{"formula": "SrCdHf7O16", "sg": "R3", "xc": "r2SCAN", "net magnetization [μB per atom]": 0.0}
{"formula": "CaPtAl", "sg": "Pnma, #62", "case": "(102)-oriented surface", "xc": "r2SCAN", "specific surface energy [J/m²]": 1.1}
{"formula": "La₄Ti₃O₁₂", "sg": "R3̄, #148", "case": "(0001)-oriented surface", "xc": "band alignment (HSE06, as a correction to r2SCAN+rVV10)", "energy difference EC − E(H⁺/H₂) at pH 7 (HSE06, vacuum scale) [eV]": 2.44, "HSE06 driving force for water oxidation at pH 7 [eV]": 0.90, "lesser of the H₂ and O₂ evolution margins in neutral water at the lowest-energy facet with the HSE06 hybrid functional [eV]": 0.90}
{"formula": "Y₃IrO", "sg": "Cmcm, #63", "xc": "the RPA on formation and cohesion (on r2SCAN's orbitals)", "formation energy in the random phase approximation [eV atom⁻¹]": -1.69, "cohesive energy in the random-phase approximation [eV atom⁻¹]": 6.19}
{"formula": "Rb₂Sr(SeO₃)₂", "sg": "R3̄m, #166", "xc": "r2SCAN+rVV10", "net magnetization [μB per atom]": 0.0}
{"formula": "Pd2Te", "sg": "Cmc21", "case": "(130) surface", "xc": "r2SCAN", "workfunction [eV]": 4.8}
{"formula": "TiCuSn", "sg": "P6₃mc, #186", "xc": "r2SCAN", "mass per unit volume [g/cm³]": 7.59, "formation energy with respect to competing phases [meV atom⁻¹]": 8, "cohesive energy [eV atom⁻¹]": 4.18, "N(EF) [per eV per atom]": 0.39}
{"formula": "KNd₂NbO₆", "sg": "P2₁/c, #14", "xc": "r2SCAN+rVV10", "E_f [eV atom⁻¹]": -3.2}
{"formula": "ScCrC₂", "sg": "P6₃/mmc, #194", "case": "(101̄2)-oriented surface", "xc": "r2SCAN", "r²SCAN adsorption energy of H [eV]": -1.25}
{"formula": "CrSeCl", "sg": "Pmmn, #59", "xc": "r2SCAN+rVV10", "interlayer sliding barrier [meV Å⁻²]": 6.32, "sliding barrier ΔE_slide (larger value if there are two inequivalent gaps) [meV Å⁻²]": 6.32}
{"formula": "alpha-SrTa₂O₆", "case": "(201)-oriented surface", "xc": "HSE06, as a correction to r2SCAN", "HSE06 electron affinity [eV]": 2.38, "IP_HSE06 [eV]": 7.21}
{"formula": "NbW₃", "sg": "Fm3̄m, #225", "xc": "r2SCAN", "E_f [eV atom⁻¹]": -0.1}
{"formula": "Cs₂RbYBr₆", "sg": "Fm3̄m, #225", "xc": "DD-r2SCANH with spin-orbit coupling", "lowest direct band-to-band transition energy minus band gap in DD-r2SCANH [eV]": 0.00}
{"formula": "K₂LiAlP₂", "sg": "Ibam, #72", "xc": "r2SCAN+rVV10", "K0 [GPa]": 34}
{"formula": "Ag₂SeCl₆", "sg": "R3̄, #148", "xc": "r2SCAN+D4", "theoretical band gap [eV]": 2.4}
{"formula": "BaMg₂(AsO₄)₂", "sg": "R3̄, #148", "xc": "HSE06", "theoretical direct band gap [eV]": 5.76}